| Formula | System | Functional | Remark | Quadrupole coupling C_Q of ¹⁷O [MHz] |
|---|---|---|---|---|
| Ga2O3 with an amorphous structure | O atom (bonded to 3 Ga; 3.66 Å from the defect) at interstitial H (charge -1; as H on metal; nearest metals Ga at 1.6 Å, Ga at 2.3 Å, Ga at 3.0 Å, Ga at 3.1 Å and Ga at 3.2 Å) | LAK on r2SCAN geometries | such values missed their lab check; a learned potential made the glass; usually not the lowest form at this charge | 4.61 |